* a-InGaZnO4 cooled at a rate of 270 × 10¹² K/s, O atom (bonded to 2 In and 2 Zn; 3.59 Å from the defect) at an O vacancy holding one H (charge +1; as H on metal; the missing O was bonded to 1 In and 3 Zn; nearest metals Zn at 1.9 Å, Zn at 2.3 Å, In at 2.6 Å, Zn at 2.9 Å and Ga at 3.2 Å): HSE06 on r2SCAN geometries (remark: such values missed their lab check; a learned potential made the glass; includes a lasting rearrangement of the glass) C_Q(¹⁷O) -2.07 MHz